Computed values

r2SCAN+rVV10 run on AgHg₂InTe₄ (No. 121) finished: first-neighbor distance r(Ag–Te) = 2.77 Å, first-neighbor distance r(In–Te) = 2.81 Å, first-neighbor distance r(Hg–Te) = 2.83 Å
DFT-r2SCAN run on Ba3MgSn3 (C2/m) finished: density of states at the Fermi energy = 0.16 per eV per atom